DFT results

With transition-state theory on rev-vdW-DF2//r²SCAN+rVV10, we obtain for the reaction [C4H10O2Si]H* + Ru(EtCp)2 → [C4H10O2Si]Ru(EtCp)* + EtCpH (Ru(EtCp)2 = bis(ethylcyclopentadienyl)ruthenium) at a full inhibitor layer of butyltrihydroxysilane (bound by Si(nBu)(OH)3 + H* → SiC4H11O2* + H2O; 2.8 per nm²), less one molecule per cell, on a-SiO2 (4.1 OH/nm²) (1.45 nm² cell, gas at 10 Pa) (remark: not checked against measurements; an unconfirmed saddle; one patch of a glass that a learned potential made; the product can fall back, so it assumes a further step that takes 1 s; the separated products may be too high; the slab has a lower form; with estimated vibrations) a log10 of the net rate per site in s⁻¹, ignoring competing reactions (150 °C) of -19.1, a log10 of the net rate per site in s⁻¹, ignoring competing reactions (250 °C) of -16.1 and a log10 of the net rate per site in s⁻¹, ignoring competing reactions (350 °C) of -13.5.

Calculations on the reaction N-H* + MoO2Cl2 → N-MoO2Cl* + HCl at a full inhibitor layer of benzoic acid (bound by PhCOOH + NH2* → C7H5O2* + NH3; 4.3 per nm²), less one molecule per cell, on NH2/NH-terminated amorphous Si3N4 (4.3 NH2/nm², 4.3 NH/nm²) (1.16 nm² cell, gas at 10 Pa) with transition-state theory on rev-vdW-DF2//r²SCAN+rVV10 (remark: not checked against measurements; an unconfirmed saddle; its edge-sharing tetrahedra may be unusually reactive; one patch of a glass that a learned potential made; the slab has a lower form; with estimated vibrations) yield a log10 of the net rate per site in s⁻¹, ignoring competing reactions (250 °C) of -6.7, a log10 of the net rate per site in s⁻¹, ignoring competing reactions (400 °C) of -5.4 and a log10 of the net rate per site in s⁻¹, ignoring competing reactions (550 °C) of -4.5.

With transition-state theory on r²SCAN+rVV10, we obtain for the reaction MoOCl4 → MoOCl3* + Cl* at a full inhibitor layer of aniline (bound by aniline → C6H6N* + ½ H2; 2.0 per nm²), less one molecule per cell, on bare W(110) (1.48 nm² cell, gas at 10 Pa) (remark: not checked against measurements; the product can fall back, so it assumes a further step that takes 1 s; with estimated vibrations) a log10 of the net rate per site in s⁻¹, ignoring competing reactions (250 °C) of 3.6, a log10 of the net rate per site in s⁻¹, ignoring competing reactions (400 °C) of 2.9 and a log10 of the net rate per site in s⁻¹, ignoring competing reactions (550 °C) of 2.4.

Calculations on the reaction SiH3(nBu) → C4H11Si* + H* (by C-H scission; SiH3(nBu) = butylsilane) on pristine Ru(0001) (1.01 nm² cell, gas at 10 Pa) with transition-state theory on rev-vdW-DF2//r²SCAN+rVV10 (remark: this method missed its lab check on sticking probabilities; other bonds change too; with estimated vibrations) yield a log10 of the net rate per site in s⁻¹, ignoring competing reactions (150 °C) of 4.4, a log10 of the net rate per site in s⁻¹, ignoring competing reactions (250 °C) of 4.4, a log10 of the net rate per site in s⁻¹, ignoring competing reactions (350 °C) of 4.4 and a log10 of the net rate per site in s⁻¹, ignoring competing reactions (450 °C) of 4.3.

With transition-state theory on r²SCAN+rVV10, we obtain for the reaction [C2H5O]* + Ru(EtCp)2 → EtCp* + [C2H5O]Ru(EtCp) (Ru(EtCp)2 = bis(ethylcyclopentadienyl)ruthenium) at a full inhibitor layer of ethanol (bound by EtOH + OH* → C2H5O* + H2O; 5.4 per nm²) on a-Al2O3 (7.2 OH/nm²) (1.11 nm² cell, gas at 10 Pa) (remark: not checked against measurements; from a constrained structure, not a true saddle; one patch of a glass that a learned potential made; the final products' energy is unknown; the slab has a lower form; with estimated vibrations) a log10 of the net rate per site in s⁻¹, ignoring competing reactions (150 °C) of -52.6, a log10 of the net rate per site in s⁻¹, ignoring competing reactions (250 °C) of -43.0 and a log10 of the net rate per site in s⁻¹, ignoring competing reactions (350 °C) of -36.5.

Calculations on the reaction HfCpCl3 → Hf(C5H5)Cl2* + Cl* (HfCpCl3 = trichloro(cyclopentadienyl)hafnium) on hydroxylated monoclinic ZrO2(-111), with 4.5 bridging OH per nm² (1.33 nm² cell, gas at 10 Pa) with transition-state theory on ωB97M-V//r²SCAN+rVV10 (remark: r2SCAN+rVV10 missed its lab check on sticking probabilities; includes a rearrangement of the surface; the product can fall back, so it assumes a further step that takes 1 s) yield a log10 of the net rate per site in s⁻¹, ignoring competing reactions (150 °C) of 2.2, a log10 of the net rate per site in s⁻¹, ignoring competing reactions (250 °C) of 1.9, a log10 of the net rate per site in s⁻¹, ignoring competing reactions (350 °C) of 1.5 and a log10 of the net rate per site in s⁻¹, ignoring competing reactions (450 °C) of 1.2.

With transition-state theory on optB88-vdW//r²SCAN+rVV10, we obtain for the reaction [C5H7O2]* + Mo(C6H6)2 → [C5H7O2]Mo(C6H6)* + C6H6 at a full inhibitor layer of acetylacetone (enol) (bound by Hacac → C5H7O2* + ½ H2; 3.4 per nm²) on clean (100) surface of TiN (1.78 nm² cell, gas at 10 Pa) (remark: not checked against measurements; a higher saddle may lie on the way; a spectator ligand has slipped on or left its metal; a structure isn't fully relaxed; an unconfirmed saddle; its electronic state is in doubt; with estimated vibrations) a log10 of the net rate per site in s⁻¹, ignoring competing reactions (150 °C) of -38.5, a log10 of the net rate per site in s⁻¹, ignoring competing reactions (250 °C) of -31.1 and a log10 of the net rate per site in s⁻¹, ignoring competing reactions (350 °C) of -26.1.

With transition-state theory on ωB97M-V//r²SCAN+rVV10, we obtain for the reaction PhCOOH → C7H5O2* + H* (by O-H scission; PhCOOH = benzoic acid) on amorphous HfO2 with 6.7 OH per nm² (1.19 nm² cell, gas at 10 Pa) (remark: r2SCAN+rVV10 missed its lab check on sticking probabilities; no saddle was found; one patch of a glass that a learned potential made; other bonds change too; the product can fall back, so it assumes a further step that takes 1 s) a log10 of the net rate per site in s⁻¹, ignoring competing reactions (150 °C) of -2.0, a log10 of the net rate per site in s⁻¹, ignoring competing reactions (250 °C) of -1.6, a log10 of the net rate per site in s⁻¹, ignoring competing reactions (350 °C) of -1.9 and a log10 of the net rate per site in s⁻¹, ignoring competing reactions (450 °C) of -3.4.

Calculations on the reaction HfCl4 → HfCl3* + Cl* at a full inhibitor layer of CF3COOH (bound by CF3COOH → C2O2F3* + ½ H2; 6.1 per nm²) on pristine Cu(111) (1.48 nm² cell, gas at 10 Pa) with transition-state theory on rev-vdW-DF2//r²SCAN+rVV10 (remark: not checked against measurements; the inhibitors move aside, over an unknown barrier; the top may be a constrained point on the way into the layer; with estimated vibrations) yield a log10 of the net rate per site in s⁻¹, ignoring competing reactions (150 °C) of -23.2, a log10 of the net rate per site in s⁻¹, ignoring competing reactions (250 °C) of -18.8 and a log10 of the net rate per site in s⁻¹, ignoring competing reactions (350 °C) of -15.7.